H_i near the a-HfO2/a-Al2O3 interface, 4.6 Å deep in the amorphous Al2O3 measured from interface #2, number of bonds: 1 to O for charge +1 e, 2 to Al for charge -1 e
functional: DFT-r2SCAN
remark: one site in one model; shallow levels aren't counted
stable charge with the Fermi level at the VBM of amorphous HfO2: 1 e
stable charge with the Fermi level at the CBM of amorphous HfO2: -1 e

H_i near the a-HfO2/a-SiO2 interface, 2.1 Å inside a-SiO2 from interface 1, coordinated by 1 O (q = +1) or by 1 Hf and 1 Si (q = -1)
functional: DFT-HSE06
remark: one site in one model; shallow levels aren't counted; its depth differs with its charge
stable charge with the Fermi level at the VBM of amorphous HfO2: 1 e
stable charge with the Fermi level at the CBM of amorphous HfO2: -1 e